With AMSET without the carriers' screening of phonons (r2SCAN's bands fitted to HSE06's, with spin-orbit coupling), we obtain for monoclinic Ca2Ni3O8 (#12) (temperature: 600, bands: hse06, carriers: holes, doping: 19) a Seebeck coefficient calculated with AMSET at 600 K and a hole concentration of 10¹⁹ cm⁻³ of 529 uV/K, a maximum p-type power factor at 600 K from AMSET of 3.6 μW/(cm K²), a p-type PF_max (AMSET, best axis, 600 K) of 5.2 μW/(cm K²), a ratio of the maximum p-type power factor along the best axis to the worst-axis power factor at the same carrier concentration (AMSET, 600 K) of 5.0 and a peak p-type ZT at 600 K with an assumed lattice thermal conductivity of 0.20. Calculations on tetragonal O2Re (#136) (double counting: following, kelvin: 600, wavelength: 633) with r2SCAN+DMFT at 600 K with no U on the anions yield a PM-phase bandgap E_g in the DMFT calculation of optical spectra of 0.0 eV, a DMFT reflectance at 633 nm of 74 %, an absorption coefficient at a wavelength of 633 nm from dynamical mean-field theory of 66.5 per μm, an optical spectral weight ratio SW_DMFT/SW_band (0.5 eV cutoff) of 85 %, a DMFT-calculated solar-weighted absorptance of the optically smooth metal of 30 % and a DMFT luminous transmittance of a 10 nm thick metallic film of 59 %. With r2SCAN+rVV10, we obtain for hexagonal InLiSi (#186) a formation energy per atom of -0.15 eV per atom. With r2SCAN+rVV10, we obtain for beta-V2O5 (P21/m) an ε(0) of 28.9. When V2O5 (Pmmn) is measured, the static permittivity is 14. With r2SCAN, harmonic, we obtain for hexagonal GaHfNi (#189) (element: Ni) a lowest zone-center optical phonon frequency from r2SCAN (imaginary modes shown as negative) of 100 1/cm, an ω_max(Γ) (r2SCAN, no LO-TO splitting) of 245 1/cm, a DFT (r2SCAN) frequency of the lowest-lying period-doubling lattice mode (imaginary taken as negative) of -52 1/cm, a frequency of the most unstable phonon mode from r2SCAN (negative, or 0 if all modes are stable) of -52 1/cm and a highest frequency in the r²SCAN phonon dispersion of 275 1/cm. Calculations on monoclinic AgBa2Hf4LaO12 (#6) with r2SCAN yield a magnetic moment of 0.00 μB/atom. With r2SCAN+rVV10, from the optical spectrum, we obtain for In4Se (I4/m) an ω_p,intra of 6.30 eV. Calculations on tetragonal AgCuHgSiTe4 (#82) (temperature: 600, bands: hse06, carriers: holes, doping: 19) with phonons at Γ and the response to a field (r2SCAN) yield a relative permittivity ε_r (static, AMSET input) of 16.1 and an effective PO phonon energy ħω_PO of 10 meV. With r2SCAN, we obtain for cubic Se4Tl3V (#217) a formation energy per atom of -0.66 eV per atom. Calculations on trigonal LiNa2Nb2O6Ta (#156) with r2SCAN yield a modulus of elasticity in shear of 110 GPa and a Young's modulus E of 270 GPa. Calculations on Zn4MnO5 (I-4m2) with r2SCAN+U yield a density of 5.45 g/cm³ and a decomposition energy ΔE_d (compound minus competing phases) of 13 meV atom⁻¹. Calculations on monoclinic BS (#12) with r2SCAN+rVV10 yield a lattice contribution to the thermal conductivity at room temperature, maximized over direction (Boltzmann equation, r2SCAN functional) of 204.04 W/(m·K). With r2SCAN, we obtain for YAg2Zn2V3O12 (I41/acd) (temperature: 300) a lattice contribution to the thermal conductivity at room temperature, maximized over direction (Boltzmann equation, r2SCAN functional) of 1.66 W/(m·K), an average lattice thermal conductivity κ_L at room temperature without isotope scattering (Boltzmann transport equation, r2SCAN) of 1.42 W/(m·K), a four-phonon contribution to the total scattering rate of heat-carrying phonons at room temperature (BTE, r2SCAN) of 11.0 %, a r2SCAN BTE mean free path Λ_50 at 50% thermal conductivity accumulation at room temperature of 15.3 nm, a κ_ph,a (300 K, r2SCAN BTE) of 1.29 W/(m·K) and a lattice thermal cond. κ_latt ∥ b (T = 300 K, r2SCAN, Boltzmann eq.) of 1.29 W/(m·K). Calculations on tetragonal B2BeO4 (#82) (temperature: 300) with Boltzmann equation in PET-MAD, on a structure that the potential relaxed and DFT didn't yield a directionally averaged lattice contribution to the thermal conductivity at room temperature (MLFF + BTE) of 142.57 W/(m·K), a lattice thermal conductivity along the most conductive direction at room temperature from the Boltzmann transport equation with a machine-learned potential of 160.47 W/(m·K), a Boltzmann-transport lattice thermal conductivity κ_l along the poorest-conducting direction at room temperature from a machine-learned force field of 133.62 W/(m·K), a ratio of maximum to minimum directional lattice thermal conductivity at room temperature from the Boltzmann transport equation with a machine learning interatomic potential of 1.20, an average isotopically pure lattice thermal conductivity at room temperature (BTE, machine-learning potential) of 147.84 W/(m·K) and a mean relative phonon linewidth at room temperature (BTE, machine-learning potential) of 0.21 %. With r2SCAN+rVV10, we obtain for orthorhombic Ge2Ir (#64) a magnetic moment of 0.00 μB/atom. Calculations on cubic Co2O8Pt3 (#212) with r2SCAN+U yield a largest site-resolved magnetic moment of 2.45 Bohr magnetons, a volume magnetization μ_0M of 0.00 T and an E(lowest non-FM order) − E(FM) of -8 meV per magnetic atom. With r2SCAN, we obtain for orthorhombic GeHgRb2 (310) (#63) (remark: perhaps lowered by a distortion) a surface formation energy of 0.34 J m⁻². With r2SCAN, we obtain for tetragonal As4La5O6Ru4 (#139) a formation energy per atom of -2.30 eV per atom. With r2SCAN, we obtain for SnBrF (P21) a formation energy per atom of -1.62 eV per atom. Calculations on cubic AlOSc3 (#221) with r2SCAN yield a bulk modulus B of 109 GPa. With r2SCAN+rVV10, we obtain for Mn2MoGe (I4/mmm) an average volume per atom of 14.1 A^3/atom. Calculations on monoclinic Sb2Zn (#14) (temperature: 300) with r2SCAN+rVV10 yield a c-axis phonon thermal conductivity κ_ph at room temperature (Boltzmann transport equation, r²SCAN meta-GGA) of 8.93 W/(m·K). Calculations on monoclinic NO5Ta2Y (#7) (gap: HSE06, wavelength: 589, thickness: 500) with r2SCAN with independent particles and HSE06's gap, at long wavelengths yield a long-wavelength refractive index (IPA) of 2.25 and an IPA birefringence Δn(0) in the static limit of 0.011. Calculations on orthorhombic B2BeN2O (#36) with r2SCAN yield an average volume per atom of 6.3 A^3/atom. Calculations on Be2GeSiN4 (P21) with HSE06 yield a calculated minimum direct energy gap of 6.09 eV and a calculated electronic band gap E_g with SOC included of 6.09 eV. Calculations on trigonal AgHo2In3 (#156) with r2SCAN yield a current spin polarization P (majority minus minority) of 0.00 %, a smallest unscreened plasma frequency for any polarisation direction of 1.60 eV, a max. eigenvalue of the ω_p tensor of 2.67 eV, a resistivity–mean free path product of 50.4 10⁻¹⁶ Ω m², a product of bulk resistivity and mean free path along the most favourable axis of 40.4 10⁻¹⁶ Ω m² and a resistivity × electron MFP, worst axis of 99.4 10⁻¹⁶ Ω m². Calculations on KNaAu4 (F-43m) (wavelength: 633, thickness: 10) with r2SCAN, from the optical spectrum yield an ω_p,intra of 5.18 eV. With a thermal average over PBEsol's bands (fitted to HSE06's, with spin-orbit coupling), we obtain for hexagonal BeTe (#186) a HSE06 hole conductivity mass m*_cond of 0.439 mₑ. Calculations on orthorhombic LiN3Si2 (#36) with r2SCAN yield a magnetic moment of 0.00 μB/atom. With r2SCAN, we obtain for Zr7TiN8 (Fm-3m) an average volume per atom of 11.8 A^3/atom. Calculations on K7Ba5Cu7O12 (Cm) with r2SCAN+U yield an average volume per atom of 19.6 A^3/atom. Calculations on tetragonal Ni3PdZn4 (#139) with r2SCAN yield a bulk modulus B of 168 GPa.